First-principles data

BaIrIn2 [Cmcm, #63] was studied in DFT (r2SCAN), where its percent change of axes for 1 percent of volume (a) equals 0.14, its percent change of axes for 1 percent of volume (b) equals 0.72 and its percent change of axes for 1 percent of volume (c) equals 0.14.

Within DFT (r2SCAN), NiGe2 [Cmce] is found to have a percent change of axes for 1 percent of volume (a) of 0.39, a percent change of axes for 1 percent of volume (b) of 0.29 and a percent change of axes for 1 percent of volume (c) of 0.32.